First-principles data

| Formula | Symmetry | Case | Method | Remark | Theoretical smallest direct gap [eV] |
|---|---|---|---|---|---|
| Na2 O6 Se1 Zr1 | No. 148 | constrained to the Na2ZrTeO6 lattice | HSEsol | - | 2.711 |
| Al5C3N | P63mc | - | r²SCANh | - | 2.523 |
| Bi1 In1 O2 Sr2 Te3 | No. 8 | - | HSE12s | - | 1.128 |
| C8H20AuF6N4P | No. 12 | P = 2 GPa | TPSSh | doubtful: the k-points may have missed a band edge, or a crossing of bands | 4.513 |